Simulation summary

We ran PBEsol on rescaled r2SCAN geometries on cleavage along a (111) plane decorated with He interstitials in Si in Fd-3m (Γ_He = 1.95 nm⁻² (1 per 4 primitive 2D cells), cell charge q = 0, cleaved between atomic planes spaced by 2.36 Å) (remark: not checked against measurements; may depend on the slab's thickness; less certain, as the guest may lift the face's reconstruction) and found that its E_seg per He atom (bulk → relaxed cleavage surface, negative values weaken cohesion) is -1.03 eV, its relative change in relaxed W_sep vs. the pure crystal is -11.3 % and its Griffith work of fracture after relaxation (both fracture surfaces together) is 2.51 J/m2.